Computed values

Task: estimate the PBEsol+D3 result for Hg2SeS [Cmmm].
Answer: formation energy per atom -0.22 eV/atom

Q: What does r2SCAN meta-GGA give for PdRh2Sb [#139]?
A: The formation energy per atom is -0.28 eV/atom.

Task: estimate the r2SCAN-L result for Pb3Se5TeZn3 [#156].
Answer: formation energy per atom -0.54 eV/atom

Q: What does DFT (PBEsol) give for Li2ZnPbO4 [I-42m]?
A: The formation energy per atom is -1.49 eV/atom.

Task: estimate the DFT-LDA result for As4GeMg2Sn [#82].
Answer: formation energy per atom -0.26 eV/atom

Task: estimate the r2SCAN meta-GGA result for ScB3N4 [P-4m2].
Answer: formation energy per atom -0.94 eV/atom

Q: What does r2SCAN meta-GGA give for Al2HfPt4Y [#187]?
A: The formation energy per atom is -1.24 eV/atom.

Task: estimate the rSCAN result for As2BaNiZn [#119].
Answer: formation energy per atom -0.69 eV/atom

Task: estimate the DFT-LDA result for BaPdAgGa [R3m].
Answer: formation energy per atom -0.47 eV/atom

Task: estimate the HSE06 hybrid DFT result for Al2CuMo [#47].
Answer: formation energy per atom -0.12 eV/atom

Q: What does PET-OMat-S (machine-learned potential) give for YNiB2 [Amm2]?
A: The formation energy per atom is -0.33 eV/atom.

Q: What does r2SCAN+D3(BJ) give for Ba2Br3I [#115] (remark: doubtful: it includes the strain energy of another functional's geometry)?
A: The formation energy per atom is -2.62 eV/atom.